DFT results

| Compound | Symmetry | System | Method | Remark | Result |
|---|---|---|---|---|---|
| YNi$_{3}$Al$_{2}$ | Cmmm, orthorhombic | fixed YNi$_{3}$Ga$_{2}$ cell | DFT (PBEsol) | - | density of states within about 0.2 eV of the Fermi energy 0.756 states/eV per atom; orientationally averaged unscreened plasma frequency 5.114 eV; mean ρ$_{0}$ × λ over crystal directions 8.949 10⁻¹⁶ Ω m² |
| LaAgZnAl$_{2}$ | Imm2, orthorhombic | - | AM05 | - | density of states within about 0.2 eV of the Fermi energy 0.482 states/eV per atom |
| YTi$_{5}$Al$_{4}$ | P4/mmm, tetragonal | - | DFT (r2SCAN) | - | density of states within about 0.2 eV of the Fermi energy 0.917 states/eV per atom |
| Y$_{3}$Zn$_{2}$Al | P4/mmm, tetragonal | - | r²SCAN+SOC | - | density of states within about 0.2 eV of the Fermi energy 0.728 states/eV per atom |
| ZnV$_{2}$Ga$_{4}$ | I4/mmm, tetragonal | fixed MgV$_{2}$Ga$_{4}$ cell | DFT (PBEsol) | - | density of states within about 0.2 eV of the Fermi energy 0.486 states/eV per atom |
| MgLaZn$_{2}$In | I$\bar{4}$m2, tetragonal | - | DFT (LDA) | - | density of states within about 0.2 eV of the Fermi energy 0.568 states/eV per atom |
| Ti$_{5}$Mo$_{3}$ | Im$\bar{3}$m, cubic | - | hybrid DFT (HSE06) | - | density of states within about 0.2 eV of the Fermi energy 1.103 states/eV per atom |
| CoNiAl$_{2}$ | Cm, monoclinic | fixed PtNiAl$_{2}$ cell | optB88-vdW | - | density of states within about 0.2 eV of the Fermi energy 0.817 states/eV per atom; Fermi velocity averaged over the Fermi surface 2.660 10⁵ m/s; spin polarisation of the electronic states near the Fermi level -28.79 %; largest atomic spin magnetic moment 0.511 μB |
| Sc2ZrZn3 | P4/mmm | - | DFT (PBEsol) | - | density of states within about 0.2 eV of the Fermi energy 0.933 states/eV per atom; G$_{VRH}$ 46.17 GPa; E$_{Hill}$ 118.9 GPa; elastic constant C$_{11}$ 122.9 GPa; elastic constant C$_{12}$ 77.57 GPa; elastic constant C$_{13}$ 78.84 GPa |
| EuPtSn$_{2}$Si | I4mm, tetragonal | - | DFT (PBEsol) | doubtful | density of states within about 0.2 eV of the Fermi energy 0.638 states/eV per atom |
| Sc$_{2}$NbB$_{6}$ | P6/mmm, hexagonal | - | DFT (PBEsol) | - | density of states within about 0.2 eV of the Fermi energy 0.175 states/eV per atom; G$_{VRH}$ 241.8 GPa; E$_{Hill}$ 541.0 GPa; elastic constant C$_{11}$ 592.4 GPa; elastic constant C$_{12}$ 50.25 GPa; elastic constant C$_{13}$ 105.9 GPa |
| TiNb$_{4}$ | R$\bar{3}$m, rhombohedral | - | hybrid DFT (HSE06) | - | density of states within about 0.2 eV of the Fermi energy 1.067 states/eV per atom |